According to r2SCAN, D03 Ni3Sb has a position of the reflectivity dip of 510 nm and a R_min at the reflectivity dip of 35 %.
According to r2SCAN, Sc2CrAgC (space group P4/mmm) has a calculated Eg of 0.00 eV.